DFT results

## Mg10TlIn [C2]
DFT-PBE results
mean atomic volume: 23.1 Å^3/atom

## Bi1 Li1 Pt1 Rh1 [No. 216], at a pressure of 9 GPa
DFT-PBEsol results
mean atomic volume: 15.3 Å^3/atom

## Ge1 N4 Si2 [No. 9], -1% isotropic strain within the (001) plane
DFT-PBE results
mean atomic volume: 10.2 Å^3/atom

## Al3 Ir1 Ni1 Pt1 [No. 99]
MACE-MPA-0 (machine-learned potential) results
mean atomic volume: 13.4 Å^3/atom